First-principles data

With HSE06 on r2SCAN geometries, we obtain for an O atom (bonded to 1 In, 1 Ga and 2 Zn; 3.59 Å from the defect) at interstitial H (charge -1; as a hydroxyl; nearest metals Zn at 2.4 Å, In at 2.7 Å, In at 3.1 Å, Ga at 3.1 Å and Ga at 3.2 Å) in a-InGaZnO (In:Ga:Zn = 4:1:1) (remark: such values missed their lab check; a learned potential made the glass; it may ionize in a larger cell; metals trap two of the electrons, and in HSE06 such forms are almost never as stable as charge +1; includes a lasting rearrangement of the glass; the sign means little, as η is near 1) a quadrupole coupling C_Q of ¹⁷O of -2.83 MHz. Calculations on (Al, P)-codoped t-Hf0.5Zr0.5O2 (P42/nmc) with dopants on 3.12% and 3.12% of cation sites, respectively (0 GPa, Hf15Zr15AlPO64 quasirandom supercell, single configuration) with DFT-HSE06 (remark: the same calculation in r2SCAN+rVV10 missed its lab check; the tetragonal cell is distorted, and is tetragonal only on average; the cell is held, and may deform if free) yield a mean static permittivity (at fixed strain) of 39.4, a lowest principal static permittivity (at fixed strain) of 21.6, a middle principal static permittivity (at fixed strain) of 46.2 and a highest principal static permittivity (at fixed strain) of 50.4.